First-principles data

In3Te (P4/mmm) by r2SCAN+rVV10 -> B_0 35 GPa